DFT results

[r2SCAN meta-GGA] diffusion of the interstitial O along the coincidence interface of tetragonal WSi2(110) with Si-terminated 3C-SiC(111), coincidence-site match of 4:9 surface cells, θ = 0.2°, SiC strain -1.7%, -2.5% (remark: this method missed its lab check; an idealized interface): [-111] migration barrier = 2.25 eV, Em (in-plane, ⊥ [-111]) = 2.25 eV, excess migration barrier over bulk for the easiest direction = 1.30 eV, migration barrier in the easiest direction minus the bulk's, plus the segregation energy = -3.42 eV
[r²SCAN+rVV10] a single Mg adatom at a close-packed step of V(110) (remark: this method missed its lab check on barriers; the search for paths was incomplete; a saddle lies slightly off the traced path): hop barrier for an adatom attached at the step's foot, moving along the step = 0.172 eV, EES (hopping), descent saddle relative to terrace saddle = 0.910 eV
[r2SCAN meta-GGA] a-InGaZnO (In:Ga:Zn = 2:1:2), O atom (bonded to 2 In and 1 Zn; 2.73 Å from the defect) at an O vacancy holding two H (charge 0; as two H on metals; the missing O was bonded to 3 In and 1 Zn; nearest metals In at 2.0 Å, Zn at 2.1 Å, In at 2.2 Å, In at 2.3 Å and Zn at 3.6 Å) (remark: not checked against measurements; a learned potential made the glass; with the core hole its sign may differ): initial-state contribution to the O 1s binding energy shift from the average over O atoms in the defect-free film = -0.35 eV, change in the atom's initial-state O 1s binding energy on introducing the defect = -0.05 eV
[RPBE//r²SCAN+rVV10] otherwise unpassivated GaSb(110) surface, reaction AsH2C(CH3)3(g) + Cl* → AsHC(CH3)3* + HCl(g) (exchange with a surface group; the molecule's H atom bonds to the surface group's Cl atom, and the rest of the molecule stays on the surface) at a surface Ga atom, H bonded to a neighbouring Sb, A = 1.58 nm² per cell (remark: not checked against measurements): activation barrier relative to the adsorbed state = 1.08 eV, energy of the transition state above the separated reactants = 0.87 eV, energy barrier of the reverse surface reaction, from adsorbed products = 0.05 eV, overall energy barrier including desorption (largest rise from any state to a later one) = 1.08 eV
[RPBE ΔSCF on r²SCAN+rVV10 geometries] Pt(111)-(2×2)-O (θ = 1/4, fcc sites), surface Pt atom (bonded to 9 Pt, and to O of the adsorbate; 1.1 Å below the adsorbate-free surface's top heavy atom) beside reacted acetic acid (split into C2H3O (on O and Pt) and OH (on Pt)), at a coverage of 0.94/nm² (remark: other products may be lower): Pt 4f7/2 core-level binding energy relative to EF (calibrated against one experimental peak) = 71.52 eV, Pt 4f7/2 core-level shift with respect to the substrate line = 0.45 eV
[HSE06 hybrid DFT] cubic InAl₃P₄ (P-43m), Ru interstitial, ordered alloy, chemical potentials referenced to the elemental phases (remark: a lower state may be missing; a hybrid suits this metal reservoir poorly; not checked against measurements): formation energy E_f of the defect with charge -2 for a Fermi level at the top of the valence band = 6.29 eV
[rev-vdW-DF2 on r²SCAN+rVV10 geometries] amorphous sp²-bonded BN, reaction B-N + HCl → B-Cl + H-N of one molecule with one B-N bond, at one 1.44 Å bond picked for a low transition state, with the attacked B bonded to 3 N, and the leaving N to 3 B at angles of 106° and 112° to the bond (remark: barely checked against measurements; the glass is a bond-switching model; probably about 0.2 eV too low, to judge by coupled cluster on molecules; the highest of 2 saddles): saddle-point energy (isolated molecule + pristine glass taken as zero) = -0.49 eV
[ωB97M-V/SMD//B3LYP-D4] aqueous Si(OSiH₃)(OH)₂-OSiH₃ + H₃PO₄ reaction (Si–O cleavage, SiO₂ cluster model), 2 additional explicit water molecules, 1 M etchant, associative mechanism (remark: this method missed its lab check): ΔE_elec of the reactant complex vs. separated reactants = -42.8 kJ/mol, electronic energy change from the separated reactants to the first transition state (forming the Si-O bond) = -21.8 kJ/mol, electronic energy of the first intermediate (adduct) relative to the separated reactants = -25.3 kJ/mol, electronic energy ΔE of the second TS (transfer of H) measured from the separated reactants = 1.1 kJ/mol, electronic energy of the second intermediate (adduct) relative to the isolated reactants = -7.9 kJ/mol, ΔE(TS3, Si–O cleavage) relative to isolated reactants = -2.4 kJ/mol